## La₄CuZn(1 1 0) slab (space group P4/mmm, No. 123), film 10.5 angstroms in thickness
WC results
WF: 2.18 eV

## YCuP (space group P-6m2), (11-20) surface, 5.8 Å film
v2-sregTM results
WF: 3.82 eV

## AuCu₈, (101)-oriented film, approximately 10 Å thick, {311} in cubic notation, with silver replacing the outermost copper
DFT-PBEsol results
WF: 4.25 eV

## Cr₄Ru(1 0 0) slab (space group I4/m, No. 87), film 9.6 angstroms in thickness
DFT-HSE06 results
WF: 4.24 eV

## LaPdIn(10-10) slab (space group P-62m, No. 189), film 6.6 angstroms in thickness
DFT-HSE06 results
WF: 2.58 eV

## Mo₂RhNi(1 1 0) slab (space group Pmmm, No. 47), film 11.0 angstroms in thickness
DFT-HSE06 results
WF: 4.92 eV

## Sr₂Cu(1 0 0) slab (space group I4/mmm, No. 139), film 9.5 angstroms in thickness
DFT-r2SCAN results
WF: 2.95 eV

## BaSr₂RhO₅(0 1 0) slab (space group Immm, No. 71), film 5.9 angstroms in thickness
rVV10+SOC results
WF: 3.71 eV

## Co₅Pt₄, (110)-oriented film, approximately 11 Å thick, {100} in cubic notation, with nickel replacing the outermost cobalt
DFT-r2SCAN results
WF: 5.14 eV

## PtAuAg2 (space group P-6m2), (11-20) surface, 8.4 Å film
MS-PBEl results
WF: 4.45 eV

## LaRh₂CoGa₄(11-20) slab (space group R-3m, No. 166), film 8.3 angstroms in thickness
DFT-PBEsol results
WF: 4.15 eV

## Cu₂FeSnS₄ (copper iron tin sulfide) (space group I-42m, No. 121), (1 0 0) face, film 5.4 angstroms in thickness
DFT-r2SCAN results
remark: not the ground state
WF: 5.59 eV

## BaIrIn₂(0 0 1) slab (space group Cmcm, No. 63), film 16.1 angstroms in thickness
WC results
WF: 3.59 eV

## TaAl₆, (101)-oriented film, approximately 8 Å thick, {771} in cubic notation, with gallium replacing the outermost aluminum
DFT-r2SCAN results
WF: 4.06 eV

## Cu3Au-type TiIr₃(1 1 1) slab, film 6.6 angstroms in thickness
DFT-r2SCAN results
WF: 5.11 eV

## FeNi₂(0 0 1) slab (space group Cmcm, No. 63), film 7.0 angstroms in thickness
DFT-PBEsol results
WF: 4.82 eV

## La3CoAl3Si2 (space group P-62m), (10-10) surface, 6.1 Å film
DFT (LDA) results
WF: 3.21 eV

## AgIn, (100) film, about 13 Å thick (on the ordered crystal's own axes), with Al for the outermost In
DFT-HSE06 results
WF: 4.30 eV

## CaNbB₄(11-20) slab (space group P6/mmm, No. 191), film 6.2 angstroms in thickness
HSE12s results
WF: 3.63 eV

## MgHf₂Ni₂(1 0 0) slab (space group P4/mbm, No. 127), film 3.6 angstroms in thickness
DFT-PBEsol results
WF: 3.66 eV

## ZrRhCuIn, (110) film, about 9 Å thick, with Ag for the outermost Cu
DFT-PBEsol results
WF: 4.15 eV

## NbNiAs (space group Pnma), (100) surface, 9.4 Å film
DFT-HSE06 results
WF: 5.04 eV

## UCuPO(1 0 0) slab (space group P4/nmm, No. 129), film 3.7 angstroms in thickness
PBEsol+SOC results
WF: 3.98 eV

## VRuIrGa(1 1 0) slab (space group F-43m, No. 216), film 4.2 angstroms in thickness
DFT-PBEsol results
WF: 4.78 eV